* InGa4Sb5 [R3m], 121Sb Mössbauer spectrum: r2SCAN+rVV10 mean isomer shift against InSb 0.64 mm/s
* triclinic Pd<sub>8</sub>GaSe<sub>2</sub> [No. 2]: r²SCAN mean Bader charge (Pd) -0.06 e, mean Bader charge (Ga) 0.71 e, mean Bader charge (Se) -0.12 e